First-principles data

| crystal | symmetry | functional | ε2^inter(3 eV) | ε2^inter(5 eV) |
|---|---|---|---|---|
| Ti6GaP2 | P-62m | r²SCAN | 17 | 7.7 |
| CoGaSn | F-43m | r²SCAN | 18 | 12 |